Calculated properties

DFT-r2SCAN run on amorphous In-Ga-O with In:Ga = 3:1, O atom (bonded to 1 In and 2 Ga at 1.93 to 2.04 Å), no defects, quench #5 (remark: such values missed their lab check; a learned potential made the glass) finished: ¹⁷O quadrupolar coupling constant C_Q = 5.14 MHz, ηQ = 0.31
LDA on r²SCAN+rVV10 geometries run on a free-standing (101) film of 8 cation layers cut from polar orthorhombic (Pca21) Hf0.5Zr0.5O2, polar axis c, Hf and Zr in alternate planes, at +1.5% biaxial strain, with 1 × (OH⁻ added on the positive face and H⁺ added on the negative face) per 38 Å² cell (remark: not checked against measurements; the bare film is only metastable) finished: adsorption energy ΔE_ads of H2O on the bare slab, normalized per pair of surface charges added (negative if stabilizing) = -2.845 eV